Calculated properties

ScZrTaO6 (space group P42nm); r²SCAN+rVV10; hole effective mass m_h* harmonically averaged over directions 1.996 m_e
NbAu3Se4 (space group P-43m); PET-MAD-S 1.6 (machine-learned potential); polycrystalline longitudinal elastic wave velocity v_l 3.063 km/s; S-wave velocity of the polycrystalline material 1.646 km/s; elastic-constant Debye temperature T_D 182.2 K
CoMn (space group Pmma); DFT-PBEsol; D(E) averaged from about 0.4 eV below to about 0.4 eV above E_F 1.111 states/eV per atom; maximum phonon frequency at Γ (simulation cell) 323.3 cm⁻¹; largest atomic spin magnetic moment 0.899 Bohr magnetons
RhNiScSi2 (space group I-4m2); DFT-PBEsol; bulk modulus K 167 GPa
TlK2CsCl4 (space group P2/m); r²SCAN+D4; lowest ω_opt(Γ) (< 0 if imaginary) 31.54 cm⁻¹; ⟨ε_∞⟩ 2.655; long-wavelength index of refraction (isotropic average) 1.629
CdAsP (space group I2_12_12_1); DFT-HSE06; atomic volume 24 Å3/atom
CuAu2 (space group I4/mmm); DFT-HSE06; atomic volume 16 Å3/atom
MnNb2 (space group I4/mcm); MACE-MPA-0 (machine-learned potential); heat of formation 0.0 eV atom⁻¹
NiCoGeSi3 (space group R3m); DFT-r2SCAN; lowest ω_opt(Γ) (< 0 if imaginary) 103.8 cm⁻¹
PbCd3STe3 (space group P3m1); DFT (LDA); theoretical band-gap energy 0.4 eV
AlGa2BN4 (space group P-42m); DFT-r2SCAN (remark: without LO-TO splitting); ω_max(Γ) 767 cm⁻¹
Cd2SiO4 (space group Fddd); DFT-r2SCAN; heat of formation -2.1 eV atom⁻¹
ordered Cd0.8Hg0.2S0.2Se0.8 (space group R3m); DFT (LDA); atomic volume 26 Å3/atom
CaAuGe (space group P63/mmc); rev-vdW-DF2; D(E) averaged from about 0.2 eV below to about 0.2 eV above E_F 0.652 states/eV per atom
MgCd2Zn4O7 (space group Cm), -0.5% biaxial strain in the (001) plane; DFT-HSE06; atomic volume 11 Å3/atom
orthorhombic GaLaO3 (space group Pnma), strained +1.5% in shear between [001] and [010]; DFT-HSE06; theoretical minimum vertical band gap 5.558 eV; energy difference ΔE with respect to the unstrained lattice 0.861 meV atom⁻¹; τ 1.560 GPa; vs measured: unstrained GaLaO3 (orthorhombic perovskite, Pnma): band gap = 4.4 eV